First-principles data

1. NaSr<sub>2</sub>InI<sub>2</sub>Br<sub>4</sub> (P1): r2SCAN average distance from I to its 4 nearest neighbors 3.304 angstrom
2. NaSr<sub>2</sub>InI<sub>4</sub>Br<sub>2</sub> (P1): r2SCAN average distance from I to its 4 nearest neighbors 3.335 angstrom